{"compound": "orthorhombic AlInGe2O7", "space_group": "Imma", "method": "r2SCAN meta-GGA", "hole conductivity effective mass (directional harmonic mean) [m0]": 1.612}
{"compound": "TlHClBr", "space_group": "Cm", "method": "optB88-vdW", "remark": "doubtful", "hole conductivity effective mass (directional harmonic mean) [m0]": 2.850}
{"compound": "Ag3I2ClBr6", "space_group": "C2/m", "method": "TASK", "hole conductivity effective mass (directional harmonic mean) [m0]": 1.159}
{"compound": "monoclinic BiAs7Se12", "space_group": "Pm", "method": "DFT (PBEsol)", "hole conductivity effective mass (directional harmonic mean) [m0]": 0.339}
{"compound": "triclinic K4In4As3P", "space_group": "P1", "method": "HSE06 hybrid DFT", "hole conductivity effective mass (directional harmonic mean) [m0]": 0.731, "KInP–KInAs mixing energy (C2/m endmembers as reference) [meV/atom]": 1.285}
{"compound": "rhombohedral Zn2Ta3NbN8", "space_group": "R-3m", "method": "mBEEF", "hole conductivity effective mass (directional harmonic mean) [m0]": 0.298}
{"compound": "tetragonal K2LaReN4", "space_group": "I-4", "method": "r2SCAN+SOC", "hole conductivity effective mass (directional harmonic mean) [m0]": 2.467}
{"compound": "orthorhombic Cs2AuAs", "space_group": "Cmcm", "method": "DFT (PBEsol)", "hole conductivity effective mass (directional harmonic mean) [m0]": 0.799}